Calculated properties

Crystal; Symmetry; System; measured; Theory; Result
Au₂K₂TeS; P-62m, hexagonal; -; -; DFT (PBE); ΔEf -0.68 eV atom⁻¹
Na8Ta2S9; P-1; no spin; -; DFT (r2SCAN); "density ρ 2.86 g/cm³; cohesive energy per atom 4.01 eV atom⁻¹"
La₂O₃; R-3m, rhombohedral; -; La2O3 (P-3m1): formation enthalpy = -435 kcal/mol, or -3.77 eV/atom (298 K); DFT (r2SCAN); ΔEf -3.46 eV atom⁻¹
GaNi₃NaO₅; R3m, rhombohedral; -; -; DFT (r2SCAN); average volume per atom 9.7 Å3/atom
Ga₂NaRbH₄; P2₁/m, monoclinic; -; -; an optimally tuned hybrid (PBE-based, with a spin-orbit correction); calculated Eg^dir − Eg (optimally tuned hybrid) 0.00 eV
Ba2La2Cu4O9; Amm2; -; -; DFT (r2SCAN); average volume per atom 14.1 Å3/atom
V4C3N; Pm-3m; -; -; DFT (r2SCAN); ΔEf -0.70 eV atom⁻¹
GaPtRhUSi; Cmme, orthorhombic; -; -; DFT (r2SCAN); average volume per atom 17.9 Å3/atom
AlFeCo₂; F-43m, cubic; -; -; DFT (r2SCAN); average volume per atom 11.3 Å3/atom
Al₂NdSi₂; P-3m1, trigonal; -; -; DFT (PBE); "density ρ 3.99 g/cm³; ΔE vs. competing phases 9 meV/atom; D(EF) 0.35 per eV per atom"
LiGeTaO₅; Cc, monoclinic; -; -; DFT (r2SCAN); ΔEf -2.51 eV atom⁻¹
defect chalcopyrite HgIn2Te4; I-4; -; density = 6.3 g/cm³ (defect chalcopyrite, structure assignment uncertain); r2SCAN+rVV10; "density ρ 6.35 g/cm³; ΔE vs. competing phases -26 meV/atom; cohesive energy per atom 2.67 eV atom⁻¹"
SrSi6N8; Imm2; -; -; DFT (PBE); net magnetization 0.00 μ_B/atom
AgMg₂Li; Fm-3m, cubic; -; -; DFT (PBE); average volume per atom 18.7 Å3/atom
Li2CoS2; Cm; -; -; DFT (r2SCAN); net magnetization 0.00 μ_B/atom
CuLa₂O₄; P4/nmm, tetragonal; -; CuLa2O4 (Cmce): density = 7.03 g/cm³ (single crystal, annealed in N2); DFT (r2SCAN); "density ρ 6.89 g/cm³; ΔE vs. competing phases 15 meV/atom; cohesive energy per atom 6.16 eV atom⁻¹"